First-principles data

According to HSE, Th$_{4}$TiGe$_{4}$MoN$_{14}$ (space group P1, #1) has a ΔE$_{f}$ of -0.96 eV per atom. According to r²SCAN+rVV10, Li$_{5}$Nb$_{5}$Rh$_{5}$Tl$_{2}$In$_{3}$ (space group R3m, #160) has a ΔE$_{f}$ of -0.35 eV per atom. According to r²SCAN, Si5As2 (space group Cmcm) has a ΔE$_{f}$ of -0.04 eV per atom. At the r²SCAN+rVV10 level, RaHfTe$_{3}$ (space group Pnma, #62) shows a ΔE$_{f}$ of -1.35 eV per atom. According to r²SCAN, LuAgMgTe$_{3}$ (space group R3m, #160) has a ΔE$_{f}$ of -0.97 eV per atom. According to r²SCAN+rVV10, Ti10CuGa2Sb5 (space group Cm) has a ΔE$_{f}$ of -0.60 eV per atom. At the r²SCAN level, Y$_{5}$Ir$_{2}$Bi (space group I4/mcm, #140) shows a ΔE$_{f}$ of -0.84 eV per atom. According to r²SCAN, Ta$_{3}$Zn$_{2}$GaC (space group Fd$\bar{3}$m, #227) has a ΔE$_{f}$ of -0.41 eV per atom. According to HSE, Cs$_{3}$LiHfO$_{4}$ (space group P2$_{1}$/m, #11) has a ΔE$_{f}$ of -2.13 eV per atom. At the r²SCAN+rVV10 level, KLi2Ba3Ag2Po2Te6 (space group Cmm2) shows a ΔE$_{f}$ of -1.17 eV per atom. At the r²SCAN level, Nd$_{2}$InN$_{3}$ (space group Pnma, #62) shows a ΔE$_{f}$ of -1.03 eV per atom. According to HSE, Ca$_{6}$SnO$_{8}$ (space group Fm$\bar{3}$m, #225) has a ΔE$_{f}$ of -2.78 eV per atom. At the r²SCAN+D4 level, Sb$_{2}$Te (space group P$\bar{3}$m1, #164) shows a ΔE$_{f}$ of 0.02 eV per atom. According to r²SCAN+U, Ag$_{2}$CuO$_{4}$ (space group P$\bar{1}$, #2) has a ΔE$_{f}$ of -0.22 eV per atom. At the r²SCAN level, ordered CsRbAgIn$_{2.5}$Ga$_{0.5}$Te$_{6}$ (space group C2/c, #15) shows a ΔE$_{f}$ of -0.74 eV per atom. At the r²SCAN level, Ga$_{11}$Ti$_{2}$V$_{11}$O$_{48}$ (space group P1, #1) shows a ΔE$_{f}$ of -2.38 eV per atom.